According to r2SCAN, Al on In's site with added H near the interface of amorphous Al2O3 on bixbyite In2O3(001) (3.7 Å into the bixbyite In2O3 from interface 1) (remark: one site in one model; this method missed its lab check) has an O–H separation at charge state +1 of 0.974 Å, an ωe of the O-H stretch, charge state +1 of 3540 cm^-1, an anharmonic O-H stretch wavenumber, charge state +1 of 3318 cm^-1, a harmonic O-D stretch wavenumber at charge state +1 of 2577 cm^-1 and an anharmonic O-D stretch wavenumber at charge state +1 of 2460 cm^-1. At the r2SCAN level, interstitial H in non-crystalline Ga2O3 (q = 0, O–H group with O–Ga = 1.91, 2.02, 2.33 Å and H···O = 2.7 Å to the next O) (remark: a learned potential made the glass) shows a r(O–H) of 0.996 Å and a Bader charge of H of 0.48 e. According to r2SCAN, oxygen-vacancy–hydrogen complex near the interface of an amorphous HfO2 film on amorphous InGa3Zn2O8 (within non-crystalline InGa3Zn2O8, 0.7 Å from interface no. 2) (remark: one site in one model; the passivant doesn't stay bonded at the defect; its depth differs with its charge; this method missed its lab check) has an O–H separation at charge state +3 of 0.966 Å, an ωe of the O-H stretch, charge state +3 of 3708 cm^-1, an anharmonic O-H stretch wavenumber, charge state +3 of 3507 cm^-1, a harmonic O-D stretch wavenumber at charge state +3 of 2700 cm^-1 and an anharmonic O-D stretch wavenumber at charge state +3 of 2593 cm^-1. At the r2SCAN level, near-interfacial V_O defect containing 2 added H atoms, a-SiO2 on a-InGaZnO4 (within non-crystalline InGaZnO4, 1.3 Å from interface no. 1) (remark: one site in one model; the passivant doesn't stay bonded at the defect; this method missed its lab check) shows an O–H separation at charge state +4 of 1.024 Å, an ωe of the O-H stretch, charge state +4 of 2565 cm^-1, an anharmonic O-H stretch wavenumber, charge state +4 of 2070 cm^-1, a harmonic O-D stretch wavenumber at charge state +4 of 1868 cm^-1 and an anharmonic O-D stretch wavenumber at charge state +4 of 1594 cm^-1.